DFT results

| Crystal | Symmetry | System | Functional | Remark | Result |
|---|---|---|---|---|---|
| cubic Y2O3 | Ia-3 | O_i, net spin 1 μB at charge -1 and 0 μB at charge -2 | HISS | one charge is never the lowest (negative U); such values missed their lab check | vertical optical emission energy, conduction band to defect, charge -1 before capture 2.45 eV; vertical photoionization energy for electron emission from charge state -2 5.73 eV |
| diamond cubic Si | - | (Al_Si + Sn_Si) complex, net spin 1 μB at charge 0 and 0 μB at charge -1 | DD-r2SCAN | the pair isn't bound at some charges; such values missed their lab check | vertical optical emission energy, conduction band to defect, charge 0 before capture 0.81 eV; E_opt (vertical), hole photoionization to the valence band from charge 0 0.33 eV |
| B4 ZnO | - | Bi_Zn, net spin 1 μB at charge +2 and 0 μB at charge +1 | DFT (r2SCAN) | one charge would lose its carrier to a band; such energies were too low in their lab check | vertical optical emission energy, conduction band to defect, charge +2 before capture 1.10 eV; E_opt (vertical), hole photoionization to the valence band from charge +2 0.16 eV |
| monoclinic HfO2 | - | (C_O + Sn_Hf) complex, on the O site with 3 Hf neighbours at a mean 2.08 Å, net spin 0 μB at charge +2 and 1 μB at charge +1, in a metastable form at charge +1 | DFT (r2SCAN) | it has rearranged away from the named sites; one charge is never the lowest (negative U); the host also self-traps holes; such energies were too low in their lab check | vertical emission energy for radiative hole capture at charge state +1 2.74 eV |
| α-Al2O3 | - | (C_O + v_O) complex, net spin 0 μB at charge 0 and 1 μB at charge -1 | DD-r2SCAN | a lower electronic state was found; such values missed their lab check | vertical optical emission energy, conduction band to defect, charge 0 before capture 2.58 eV; vertical photoionization energy for electron emission from charge state -1 5.54 eV; vertical emission energy for radiative hole capture at charge state -1 4.61 eV; E_opt (vertical), hole photoionization to the valence band from charge 0 7.57 eV |
| wurtzite AlN | P63mc | Tc_Al, net spin 1 μB at charge +1 and 0 μB at charge 0 | hybrid DFT (HSE06) | such energies were too low in their lab check | vertical optical emission energy, conduction band to defect, charge +1 before capture 2.07 eV; vertical photoionization energy for electron emission from charge state 0 3.44 eV; vertical emission energy for radiative hole capture at charge state 0 2.15 eV; E_opt (vertical), hole photoionization to the valence band from charge +1 3.52 eV |
| monoclinic ZrO2 | - | Cu_Zr, net spin 3 μB at charge +2 and 2 μB at charge +1 | hybrid DFT (HSE06) | the same atoms are lower as another defect; the spin is unsure; such energies were too low in their lab check | vertical optical emission energy, conduction band to defect, charge +2 before capture 3.73 eV |
| rutile SnO2 | - | Co_Sn, net spin 3 μB at charge 0 and 4 μB at charge -1, in a metastable form at charge 0 | HISS | such values missed their lab check | vertical optical emission energy, conduction band to defect, charge 0 before capture 2.06 eV; vertical photoionization energy for electron emission from charge state -1 3.92 eV; vertical emission energy for radiative hole capture at charge state -1 0.14 eV; E_opt (vertical), hole photoionization to the valence band from charge 0 1.99 eV |
| 4H-SiC | P63mc | (Si_C + F_i) complex, on the quasi-cubic site of C, net spin 1 μB at charge +2 and 0 μB at charge +1, in a metastable form at charge +2 | DFT (r2SCAN) | one charge is never the lowest (negative U); one charge would lose its carrier to a band; such energies were too low in their lab check | vertical optical emission energy, conduction band to defect, charge +2 before capture 2.40 eV; E_opt (vertical), hole photoionization to the valence band from charge +2 0.20 eV |
| rutile TiO2 | P42/mnm | Cr on Ti's site, net spin 2 μB at charge 0 and 3 μB at charge -1 | hybrid DFT (HSE06) | depends on the cell's size; the host also self-traps holes; such energies were too low in their lab check | vertical emission energy for radiative hole capture at charge state -1 0.09 eV; E_opt (vertical), hole photoionization to the valence band from charge 0 2.16 eV |
| ordered Hf0.5Zr0.5O2 | Pc | S_O, on the O site with 2 Hf + 1 Zr neighbours at a mean 2.11 Å, net spin 1 μB at charge +1 and 0 μB at charge 0 | DFT (r2SCAN) | one charge is never the lowest (negative U); such energies were too low in their lab check | vertical optical emission energy, conduction band to defect, charge +1 before capture 2.69 eV; vertical photoionization energy for electron emission from charge state 0 4.37 eV |
| hexagonal La2O3 | P-3m1 | C on O's site, net spin 2 μB at charge +2 and 1 μB at charge +1 | HISS | one charge is never the lowest (negative U); the host also self-traps holes; such values missed their lab check | vertical emission energy for radiative hole capture at charge state +1 2.53 eV; E_opt (vertical), hole photoionization to the valence band from charge +2 4.72 eV |